First-principles data

AgCuMgGeTe₄ in #82, temperature: 900, bands: hse06, carriers: holes, doping: 19 by AMSET without the carriers' screening of phonons (r2SCAN's bands fitted to HSE06's, with spin-orbit coupling) => AMSET hole drift mobility at T = 900 K 44 cm² V⁻¹ s⁻¹, hole mobility μh at 900 K along the second-highest-mobility axis (AMSET) 42 cm² V⁻¹ s⁻¹, polar optical phonon (POP) fraction of intrinsic hole scattering at 900 K 86 %, polar optical phonon scattering rate of holes in the pure crystal at 900 K 55.2 per ps, hole drift mobility μ computed using AMSET at a carrier density of 10¹⁹ cm⁻³ and 900 K 35 cm² V⁻¹ s⁻¹, AMSET-predicted p-type electrical conductivity at a carrier density of 10¹⁹ cm⁻³ and T = 900 K 57 S/cm